First-principles data

## Be2Cd3S4Te in R3m, #160
PET-OMat-S (machine-learned potential) results
remark: without LO-TO splitting
top zone-centre optical mode: 587 cm⁻¹

## In3Au2Sb5 in C2/m, #12
PET-MAD-S 1.6 (machine-learned potential) results
remark: without LO-TO splitting
top zone-centre optical mode: 133 cm⁻¹

## W2Co3Cu in R-3m
HSE12 results
remark: without LO-TO splitting
top zone-centre optical mode: 418 cm⁻¹

## SrNiGa6 in P4/mmm, #123
MACE-MPA-0 (machine-learned potential) results
remark: without LO-TO splitting
top zone-centre optical mode: 227 cm⁻¹

## Hf6CO2 in P-31m, #162
HSE06 hybrid DFT results
remark: without LO-TO splitting
top zone-centre optical mode: 597 cm⁻¹

## Mg2CdZn2S5 in I-4m2
WC results
remark: without LO-TO splitting
top zone-centre optical mode: 413 cm⁻¹

## SrCu2GeSe4 in I-42m, #121
DFT (PBEsol) results
remark: without LO-TO splitting
top zone-centre optical mode: 276 cm⁻¹

## NaCaTlGe in F-43m
DFT (PBEsol) results
remark: without LO-TO splitting
top zone-centre optical mode: 178 cm⁻¹

## BaSeBr in Immm, #71
PET-OMAD-S (machine-learned potential) results
remark: without LO-TO splitting
top zone-centre optical mode: 274 cm⁻¹

## C16H6N4O4 in P21, #4, 1.5 GPa
PET-OMAD-S+D3(BJ) (machine-learned potential) results
remark: without LO-TO splitting
top zone-centre optical mode: 3191 cm⁻¹

## La2PdNiPb2 in P-6m2, #187
DFT (PBEsol) results
remark: without LO-TO splitting
top zone-centre optical mode: 162 cm⁻¹

## MnGaB in Cmmm
DFT (PBEsol) results
remark: without LO-TO splitting
top zone-centre optical mode: 969 cm⁻¹

## ordered Lu2Sn0.5Si0.5S in I-4m2, #119
SevenNet-0 (machine-learned potential) results
remark: without LO-TO splitting
top zone-centre optical mode: 277 cm⁻¹

## IrCo4Ni3 in C2/m, #12
SevenNet-l3i5 (machine-learned potential) results
remark: without LO-TO splitting
top zone-centre optical mode: 329 cm⁻¹

## SnCd2STe2 in C2/m, #12
MACE-MPA-0 (machine-learned potential) results
remark: without LO-TO splitting
top zone-centre optical mode: 162 cm⁻¹

## Sr3RuO6 in C2/m, #12
MACE-MPA-0 (machine-learned potential) results
remark: without LO-TO splitting
top zone-centre optical mode: 687 cm⁻¹

## FeAl4 in I4/m
DFT (PBEsol) results
remark: without LO-TO splitting
top zone-centre optical mode: 407 cm⁻¹

## LaRhNiSnSb in P4/nmm, #129
PET-OMat-S (machine-learned potential) results
remark: without LO-TO splitting
top zone-centre optical mode: 237 cm⁻¹

## Ga2AlAs3 in I-4m2, #119, +1.2% (001) biaxial strain
r2SCAN meta-GGA results
remark: without LO-TO splitting
top zone-centre optical mode: 374 cm⁻¹

## TiMo2TaSi4 in Pmm2, #25
SevenNet-0 (machine-learned potential) results
remark: without LO-TO splitting
top zone-centre optical mode: 402 cm⁻¹

## TiPt4Cu in F-43m
r2SCAN meta-GGA results
remark: without LO-TO splitting
top zone-centre optical mode: 304 cm⁻¹

## CoAu2NiIn in P3m1, #156
MACE-MPA-0 (machine-learned potential) results
remark: without LO-TO splitting
top zone-centre optical mode: 201 cm⁻¹

## In7Te in Fm-3m, #225
MACE-MPA-0 (machine-learned potential) results
remark: without LO-TO splitting
top zone-centre optical mode: 97 cm⁻¹

## RuCo3Ge3Si in R3, #146
PET-OMat-S (machine-learned potential) results
remark: without LO-TO splitting
top zone-centre optical mode: 401 cm⁻¹

## BaAlBr6 in Fm-3m, #225
MACE-MPA-0 (machine-learned potential) results
remark: without LO-TO splitting
top zone-centre optical mode: 183 cm⁻¹

## CdCr2TiO6 in R3
r2SCAN meta-GGA results
remark: without LO-TO splitting
top zone-centre optical mode: 667 cm⁻¹

## B4P3As in P3m1, #156, sheared by +2.4% between the [11-20] and [1-100] axes
DFT (PBEsol) results
remark: without LO-TO splitting
top zone-centre optical mode: 787 cm⁻¹

## cadmium stannate in Fddd, #70
MACE-MPA-0 (machine-learned potential) results
remark: without LO-TO splitting
top zone-centre optical mode: 638 cm⁻¹

## LiYbTe2 in R-3m, #166
HSEsol results
remark: without LO-TO splitting
top zone-centre optical mode: 221 cm⁻¹

## RuRhNiAg in Cmm2, #35
PET-OMat-S (machine-learned potential) results
remark: without LO-TO splitting
top zone-centre optical mode: 262 cm⁻¹

## C24H15F6O8PTe8 in P-1, #2
rVV10 results
remark: without LO-TO splitting
top zone-centre optical mode: 3476 cm⁻¹

## Zr7Rh6 in R-3m, #166
MACE-MPA-0 (machine-learned potential) results
remark: without LO-TO splitting
top zone-centre optical mode: 224 cm⁻¹